formula & space group & functional & result \\
\hline
C14H7N4O12Rb & P-1 & r²SCAN+rVV10 & C$_{45}$ -0.6 GPa; C$_{46}$ -0.9 GPa; C$_{56}$ 1.5 GPa \\
MgAg$_{4}$Au & #12 & DFT-r2SCAN & C$_{11}$ 141 GPa; C$_{12}$ 88.5 GPa; C$_{13}$ 70.6 GPa; C$_{22}$ 123 GPa; C$_{23}$ 87.7 GPa; C$_{33}$ 151 GPa \\
Ga(SO4)F & C2/c & DFT-r2SCAN & C$_{11}$ 230 GPa; C$_{12}$ 46.7 GPa; C$_{13}$ 83.2 GPa; C$_{22}$ 84.5 GPa; C$_{23}$ 30.1 GPa; C$_{33}$ 184 GPa \\
Li$_{4}$CrSbO$_{6}$ & #5 & r²SCAN+U & C$_{44}$ 47.7 GPa; C$_{55}$ 52.3 GPa; C$_{66}$ 95.4 GPa; C$_{15}$ 25.1 GPa; C$_{25}$ -21.1 GPa; C$_{35}$ 2.7 GPa \\
Ba5Ru2O10 & C2221 & DFT-r2SCAN & C$_{11}$ 120 GPa; C$_{12}$ 53.7 GPa; C$_{13}$ 61.0 GPa; C$_{22}$ 113 GPa; C$_{23}$ 60.2 GPa; C$_{33}$ 214 GPa \\
BaNiSn$_{2}$ & #166 & DFT-r2SCAN & C$_{11}$ 109 GPa; C$_{12}$ 35.0 GPa; C$_{13}$ 37.3 GPa; C$_{33}$ 75.0 GPa; C$_{44}$ 37.7 GPa; C$_{14}$ 18.1 GPa \\
CaMn(PO$_{4}$)$_{2}$ & #147 & r²SCAN+U & C$_{15}$ 4.9 GPa \\
C$_{23}$H$_{18}$Ag$_{2}$N$_{12}$ & #1 & r²SCAN+rVV10 & C$_{44}$ 3.4 GPa; C$_{55}$ 5.6 GPa; C$_{66}$ 5.9 GPa; C$_{14}$ -0.7 GPa; C$_{15}$ 3.6 GPa; C$_{16}$ -0.6 GPa \\
PdAu$_{3}$In$_{3}$Sn$_{3}$ & #156 & DFT-r2SCAN & C$_{11}$ 107 GPa; C$_{12}$ 73.9 GPa; C$_{13}$ 55.4 GPa; C$_{33}$ 145 GPa; C$_{44}$ 26.2 GPa; C$_{14}$ -1.2 GPa \\
Ba$_{3}$GaAs$_{3}$ & #62 & r²SCAN+rVV10 & C$_{11}$ 83.6 GPa; C$_{12}$ 17.7 GPa; C$_{13}$ 24.4 GPa; C$_{22}$ 78.4 GPa; C$_{23}$ 24.3 GPa; C$_{33}$ 76.7 GPa \\
CuAgZn$_{6}$ & #25 & DFT-r2SCAN & C$_{44}$ 45.0 GPa; C$_{55}$ 57.6 GPa; C$_{66}$ 58.6 GPa \\
Y$_{4}$CoSe$_{3}$ & #13 & DFT-r2SCAN & C$_{44}$ 47.1 GPa; C$_{55}$ 51.7 GPa; C$_{66}$ 40.1 GPa; C$_{15}$ -9.9 GPa; C$_{25}$ 7.5 GPa; C$_{35}$ 0.3 GPa \\